DFT results

crystal; symmetry; system; functional; shortest S-Si distance [Å]; shortest S-Ti distance [Å]
TiSi2; Cmcm; interstitial S, another low site, S next to 3 Si and 2 Ti, 1.36 Å from the nearest ideal Si site; DFT-r2SCAN; 2.03; 2.23